First-principles data

Q: What does HSE06 on r2SCAN geometries give for an O atom (bonded to 3 Zn at 1.91 to 1.95 Å) in amorphous Ga-Zn oxide (Ga:Zn = 1:5) (defect-free, quenched sample 7) (remark: such values missed their lab check; a learned potential made the glass)?
A: The electric quadrupole coupling constant C_Q of the O-17 nucleus is 2.67 MHz.

Q: What does HSE06 on r2SCAN geometries give for an O atom (bonded to 2 In and 1 Ga; 2.52 Å from the defect) at an O vacancy with one H 3.9 Å away (charge -1; as H on metal; the missing O was bonded to 2 In and 1 Zn; the metals nearest to the vacant site are Ga at 1.1 Å, Zn at 1.8 Å, Zn at 2.0 Å, In at 3.3 Å and Zn at 3.4 Å) in amorphous phase of In-Ga-Zn-O with 3:1:1 cation stoichiometry (remark: such values missed their lab check; a learned potential made the glass; it may ionize in a larger cell; metals trap two of the electrons, and in HSE06 such forms are almost never as stable as charge +1)?
A: The electric quadrupole coupling constant C_Q of the O-17 nucleus is 5.42 MHz.

Q: What does HSE06 on r2SCAN geometries give for an O atom (neighbours Ga at 1.91 Å (which has 3 O), Zn at 2.06 Å (4 O), In at 2.11 Å (5 O), In at 2.34 Å (6 O); 3.21 Å from the defect) at interstitial H (charge -1; as H on metal; nearest metals Ga at 1.6 Å, Zn at 1.8 Å, In at 2.5 Å, Zn at 2.7 Å and Ga at 3.1 Å) in amorphous phase of In-Ga-Zn-O with 4:1:1 cation stoichiometry (remark: such values missed their lab check; a learned potential made the glass; usually not the lowest form at this charge; includes a lasting rearrangement of the glass)?
A: The electric quadrupole coupling constant C_Q of the O-17 nucleus is 2.76 MHz and the quadrupolar asymmetry parameter ηQ is 0.74.

Task: estimate the HSE06 on r2SCAN geometries result for an O atom (bonded to 1 Ga and 3 Zn; 3.17 Å from the defect) at an O vacancy (charge 0; the missing O was bonded to 1 Ga and 2 Zn; nearest metals Ga at 1.4 Å, Zn at 1.5 Å, Zn at 1.8 Å, Ga at 3.3 Å and Ga at 3.4 Å) in a-GaZnO (Ga:Zn = 1:1) (remark: such values missed their lab check; a learned potential made the glass).
Answer: electric quadrupole coupling constant C_Q of the O-17 nucleus -2.29 MHz